1. HfO2(-111) (monoclinic, hydroxylated, 2.3 terminal OH nm⁻² + 2.3 bridging OH nm⁻²), C atom (bonded to O and Co; C-O 1.16 Å, C-Co 1.73 Å) of intact adsorbed Co(CO)3(NO), coverage = 0.76/nm2: r²SCAN on r²SCAN+rVV10 geometries (remark: a bond of the surface opens) Q_Bader of C (ground state) 0.97 e
2. β-Si3N4 (0001) surface without adsorbates, C atom (in C5MoO5; bonded to O and Mo; one of 3 alike) of reacted Mo(CO)6 (split into C5MoO5 (on N and Si) and CO (on N and Si)), coverage = 0.67/nm2: r²SCAN on r²SCAN+rVV10 geometries (remark: the surface is metastable, as it has a lower form; other products may be lower) Q_Bader of C (ground state) 0.93 e, net Bader charge of the core-ionized carbon atom, core-hole charge included 0.33 e, change in adsorbate Bader electron population from the ground state to the core-hole state (overestimates electron transfer) 0.43, full span of initial-state C 1s XPS shifts within the set of like atoms (highest − lowest) 0.23 eV